Crystal & Symmetry & System & Method & Remark & Result \\
\hline
LiInO2 & I41/amd & - & DFT (PBEsol) & without LO-TO splitting & highest phonon wavenumber at q = 0 (without LO–TO splitting) 545 cm^-1 \\
niobium phosphide (NbP) & I4$_{1}$md, tetragonal & - & r2SCAN meta-GGA & - & lowest ω$_{opt}$(Γ) (< 0 if imaginary) 184.0 cm^-1 \\
Co$_{3}$Nb & Pm-3m, cubic & cell parameters taken from NbZn$_{3}$ & DFT (PBEsol) & - & density of states N(E) averaged over approximately E$_{F}$ ± 0.2 eV 1.035 states/eV per atom; mean magnitude of the group velocity on the Fermi surface 2.059 10⁵ m/s; degree of spin polarisation around E$_{F}$ -89.13 %; G$_{VRH}$ 52.14 GPa; VRH-averaged elastic modulus E 125.7 GPa; elastic stiffness constant C$_{11}$ 112.2 GPa \\
Sc2Co3Si5 & C2/c & - & DFT (PBE) & - & unit-cell parameter a 10.44 angstrom; length of lattice vector b 11.23 angstrom; length of lattice vector c 5.341 angstrom; β (conventional cell) 118.1 ° \\